AlN(000-1):H, reaction Al(CH3)3(g) + H* → Al(CH3)2* + CH4(g) (exchange with a surface group; the molecule's C atom bonds to the surface group's H atom, and the rest of the molecule stays on the surface) at a surface N atom, θ_H = 0.75 ML, cell area 1.00 nm² / r2SCAN+rVV10 / Bader charge of the reacting N atom at the transition state -2.33 e / Bader charge of the reacting H atom at the transition state 0.33 e / Bader charge of the reacting Al atom at the transition state 2.42 e / Bader charge of the reacting C atom at the transition state -0.51 e
amorphous Si3N4 with 4.3 NH2 and 4.3 NH per nm², reaction N-H* + WCl5 → N-WCl4* + HCl at a full inhibitor layer of acetic acid (bound by AcOH + NH2* → C2H3O2* + NH3; 4.3 per nm²), less one molecule per cell,, 1.16 nm² cell / r2SCAN+rVV10 (remark: an unconfirmed saddle; one patch of a glass that a learned potential made; the slab has a lower form) / Bader charge of the reacting N atom at the transition state -1.92 e / Bader charge of the reacting H atom at the transition state 0.41 e / Bader charge of the reacting W atom at the transition state 2.31 e / Bader charge of the reacting Cl atom at the transition state -0.45 e
bare Mo(110), reaction [C6H5N]H* + MoCl5 → [C6H5N]MoCl4* + HCl at a full inhibitor layer of aniline (bound by aniline → C6H6N* + ½ H2; 2.6 per nm²), 1.54 nm² cell / r2SCAN+rVV10 / Bader charge of the reacting N atom at the transition state -1.24 e / Bader charge of the reacting H atom at the transition state 0.41 e / Bader charge of the reacting Mo atom at the transition state 2.00 e / Bader charge of the reacting Cl atom at the transition state -0.53 e
clean W(110), reaction [C6H4N3]H* + HfCl4 → [C6H4N3]HfCl3* + HCl at a full inhibitor layer of benzotriazole (bound by benzotriazole → C6H5N3*; 2.0 per nm²), 1.48 nm² surface unit cell / r2SCAN+rVV10 (remark: an unconfirmed saddle) / Bader charge of the reacting N atom at the transition state -1.38 e / Bader charge of the reacting H atom at the transition state 0.43 e / Bader charge of the reacting Hf atom at the transition state 2.21 e / Bader charge of the reacting Cl atom at the transition state -0.61 e
amorphous SiO2 with 4.1 OH per nm², reaction [C7H17NO2Si]H* + Ru(EtCp)2 → [C7H17NO2Si]Ru(EtCp)* + EtCpH (Ru(EtCp)2 = bis(ethylcyclopentadienyl)ruthenium) at a full inhibitor layer of (3-aminopropyl)triethoxysilane (bound by APTES + H* → SiC7H18NO2* + C2H6O; 1.4 per nm²), less one molecule per cell,, 1.45 nm² cell / r2SCAN+rVV10 (remark: an unconfirmed saddle; one patch of a glass that a learned potential made; the slab has a lower form) / Bader charge of the reacting N atom at the transition state -1.05 e / Bader charge of the reacting H atom at the transition state 0.29 e / Bader charge of the reacting Ru atom at the transition state 0.79 e / Bader charge of the reacting C atom at the transition state -0.12 e
bare TiN(100), reaction [C6H5N]H* + MoCp2H2 → [C6H5N]MoH(C5H5)2* + H2 (MoCp2H2 = bis(cyclopentadienyl)dihydridomolybdenum) at a full inhibitor layer of aniline (bound by aniline → C6H6N* + ½ H2; 4.5 per nm²), less one molecule per cell,, 1.78 nm² cell / r2SCAN+rVV10 (remark: a spectator ligand has slipped on or left its metal; an unconfirmed saddle) / Bader charge of the reacting N atom at the transition state -1.29 e / Bader charge of the reacting Mo atom at the transition state 1.44 e
bare Ru(0001), reaction NMe2* → NMe* + CH3* (ligand's decomposition on a metal; following HNMe2 → NMe2* + H), 1.01 nm² cell / r2SCAN+rVV10 / Bader charge of the reacting N atom at the transition state -0.94 e / Bader charge of the reacting C atom at the transition state -0.09 e
clean GaN (11-20), reaction H2O(g) → OH* + H* (dissociative adsorption; OH goes to the Ga atom and H to the N atom) at two bonded surface atoms (bare Ga and bare N), surface cell area 1.14 nm² / r2SCAN+rVV10 / Bader charge of the reacting N atom at the transition state -1.62 e / Bader charge of the reacting Ga atom at the transition state 1.71 e / Bader charge of the reacting O atom at the transition state -1.20 e / Bader charge of the reacting H atom at the transition state 0.55 e
clean Cu(111), reaction imidazole → N2C3H3* + H* (by N-H scission), 0.88 nm² surface unit cell / r2SCAN+rVV10 / Bader charge of the reacting N atom at the transition state -1.15 e / Bader charge of the reacting H atom at the transition state 0.08 e